A neutral vacancy on the In sublattice in Ag9In2Ga (P4/mmm) (24 atoms/cell) was studied in r2SCAN+SOC, where its average DOS within approximately ±0.4 eV of the Fermi level equals 0.303 states/eV per atom.

Within r2SCAN+D3(BJ), a Rh-on-Nb substitution (site 2 of 3) in 4Ha-NbSe2 (substitution level 1/12) is found to have an average DOS within approximately ±0.4 eV of the Fermi level of 0.656 states/eV per atom.

Within WC, a Ga-on-In substitution in InSnSb2 (R-3m) (substitution level 1/7) is found to have an average DOS within approximately ±0.4 eV of the Fermi level of 0.516 states/eV per atom.

Within r2SCAN+rVV10+SOC, a Pb-on-In substitution (next to 2 Ca, 8 In and 2 Rh) in CaRhIn4 (Pmma) (substitution level 1/16) is found to have an average DOS within approximately ±0.4 eV of the Fermi level of 0.239 states/eV per atom.